First-principles data

| Crystal | Symmetry | experiment | Theory | Result |
|---|---|---|---|---|
| MnO | Pbca | MnO (Fm-3m): ordered moment 5 μB (for Mn, neutron diffraction) | r2SCAN+U | largest atomic magnetic moment 3.99 μ_B; saturation magnetisation μ_0M_s 0.00 T; E(lowest non-FM order) − E(FM) -128 meV per magnetic atom |
| Co3Zn | P63/mmc | - | PBE | largest atomic magnetic moment 1.63 μ_B; saturation magnetisation μ_0M_s 1.18 T; magnitude of the spin polarisation of the Fermi-level density of states 82 %; E(lowest non-FM order) − E(FM) 81 meV per magnetic atom |
| CaRuO3 | Cmcm | - | r2SCAN | largest atomic magnetic moment 1.05 μ_B; saturation magnetisation μ_0M_s 0.00 T; E(lowest non-FM order) − E(FM) -81 meV per magnetic atom |
| Li3FeN2 | Ibam | - | PBE | largest atomic magnetic moment 2.33 μ_B; saturation magnetisation μ_0M_s 0.00 T; E(lowest non-FM order) − E(FM) -299 meV per magnetic atom |